First-principles data

ZrTaMo₂ in Fm3̄m / GGA-PBEsol / ρ(300 K) 11.0 μΩ cm
LaGa₃Al₂ in P3̄m1 / r²SCAN / ρ(300 K) 17.5 μΩ cm
trigonal barium silicide in P3̄m1, (0001) in-plane biaxial strain of +0.75% / r²SCAN / ρ(300 K) 33.2 μΩ cm
V₃Ir in Fm3̄m / GGA-PBEsol / ρ(300 K) 27.5 μΩ cm
RuIr in Pmma / GGA-PBEsol / ρ(300 K) 7.5 μΩ cm
MgAg₂In in Fm3̄m / GGA-PBEsol / ρ(300 K) 6.3 μΩ cm
SrAg₅Ga in I4̄m2 / r²SCAN / ρ(300 K) 25.5 μΩ cm
ScZr₃ in P6̄m2 / r²SCAN / ρ(300 K) 79.5 μΩ cm
Sr2CdAu in Amm2, on the lattice of Sr2MgAu / GGA-PBEsol / ρ(300 K) 26.4 μΩ cm
Sr₂CaZn₃ in P4/mmm / r²SCAN / ρ(300 K) 26.3 μΩ cm
LuLaO₂ in R3̄m / GGA-PBEsol / ρ(300 K) 14.8 μΩ cm
ZrIr₇ in Fm3̄m / r²SCAN / ρ(300 K) 9.3 μΩ cm
NbAl₂ in Pmmn / GGA-PBEsol / ρ(300 K) 18.6 μΩ cm
Sr₂AgMg in Amm2 / r²SCAN / ρ(300 K) 21.6 μΩ cm
HfZrCSe in P6̄m2 / GGA-PBEsol / ρ(300 K) 13.6 μΩ cm
HfV₃C₂N₂ in P3m1 / GGA-PBEsol / ρ(300 K) 65.3 μΩ cm